Computed values

At the HSE06 level, $\mathrm{N_{i}}$–$\mathrm{Ta_{Hf}}$ in monoclinic HfO$_{2}$ (charge -3, spin 1/2, about C1 symmetry, nucleus: Hf with 7 O at 2.03 to 2.60 Å and 1 N at 2.23 Å, 3.42 Å from the atom with the most spin) (remark: hardly checked against measurements for such a metal; the isotropic part lacks core polarization) shows a principal ¹⁷⁷Hf hyperfine value (smallest in size) of 91.9 MHz, a principal ¹⁷⁷Hf hyperfine value (middle in size) of 93.9 MHz and a principal ¹⁷⁷Hf hyperfine value (largest in size) of 95.3 MHz.